r²SCAN gives an O atom (bonded to 1 In, 1 Ga and 1 Zn at 1.83 to 2.08 Å) in amorphous In-Ga-Zn oxide (In:Ga:Zn = 2:1:2) (defect-free, quenched sample 1) (remark: such values missed their lab check; a learned potential made the glass) a NQCC C_Q for ¹⁷O of 5.40 MHz and an electric field gradient asymmetry parameter of 0.61.

HSE06 on r2SCAN geometries gives an O atom (bonded to 1 In and 2 Ga; 2.74 Å from the defect) at interstitial H (charge -1; as a hydroxyl; nearest metals Ga at 2.4 Å, Zn at 2.5 Å, Zn at 2.5 Å, In at 2.6 Å and Ga at 2.8 Å) in amorphous In-Ga-Zn oxide (In:Ga:Zn = 1:2:1) (remark: such values missed their lab check; a learned potential made the glass; metals trap two of the electrons, and in HSE06 such forms are almost never as stable as charge +1) a NQCC C_Q for ¹⁷O of 4.78 MHz.

LAK on r2SCAN geometries gives an O atom (bonded to 3 Ga; 3.01 Å from the defect) at an O vacancy holding two H (charge 0; as two H on metals; the missing O was bonded to 3 Ga; nearest metals Ga at 1.6 Å, Ga at 1.8 Å, Ga at 2.7 Å, Ga at 2.8 Å and Ga at 3.4 Å) in non-crystalline Ga₂O₃ (remark: such values missed their lab check; a learned potential made the glass) a NQCC C_Q for ¹⁷O of 3.72 MHz.

HSE06 on r2SCAN geometries gives an O atom (bonded to 1 In and 2 Ga; 3.61 Å from the defect) at interstitial H (charge -1; as a hydroxyl; nearest metals In at 2.5 Å, Ga at 2.6 Å, Ga at 2.7 Å, In at 2.8 Å and Ga at 2.9 Å) in non-crystalline InGaZnO₄ (remark: such values missed their lab check; a learned potential made the glass; metals trap two of the electrons, and in HSE06 such forms are almost never as stable as charge +1) a NQCC C_Q for ¹⁷O of 5.79 MHz.

r²SCAN predicts that an O atom (bonded to 1 In and 2 Ga; 3.44 Å from the defect) (the lower in coupling of 2 such) at an O vacancy (charge +2; the missing O was bonded to 1 In and 2 Ga; nearest metals Ga at 1.7 Å, Ga at 1.9 Å, In at 2.2 Å, In at 3.2 Å and Ga at 3.5 Å) in amorphous In-Ga oxide (In:Ga = 1:2) (remark: such values missed their lab check; a learned potential made the glass) has a NQCC C_Q for ¹⁷O of 4.94 MHz and an electric field gradient asymmetry parameter of 0.73.

LAK on r2SCAN geometries predicts that an O atom (neighbours Ga at 1.90 Å (which has 6 O), Zn at 1.96 Å (5 O), In at 2.02 Å (5 O); 3.18 Å from the defect) at an O vacancy (charge +2; the missing O was bonded to 3 In and 1 Zn; nearest metals In at 2.4 Å, In at 2.6 Å, Zn at 2.6 Å, In at 2.7 Å and In at 3.3 Å) in amorphous phase of In-Ga-Zn-O with 4:1:1 cation stoichiometry (remark: such values missed their lab check; a learned potential made the glass) has a NQCC C_Q for ¹⁷O of -4.59 MHz and an electric field gradient asymmetry parameter of 0.73.

LAK on r2SCAN geometries predicts that an O atom (bonded to 2 In and 2 Zn; 3.44 Å from the defect) at interstitial H (charge -1; as H on metal; nearest metals Ga at 1.6 Å, Zn at 2.0 Å, In at 2.7 Å, Zn at 3.0 Å and Zn at 3.3 Å) in amorphous In-Ga-Zn oxide (In:Ga:Zn = 4:2:3) (remark: such values missed their lab check; a learned potential made the glass; usually not the lowest form at this charge; the sign means little, as η is near 1) has a NQCC C_Q for ¹⁷O of -2.03 MHz.

r2SCAN with semicore states gives an O atom (bonded to 3 In and 1 Zn at 1.97 to 2.26 Å) in amorphous phase of In-Ga-Zn-O with 1:3:2 cation stoichiometry (defect-free, quenched sample 4) (remark: such values missed their lab check; a learned potential made the glass) a NQCC C_Q for ¹⁷O of 2.51 MHz.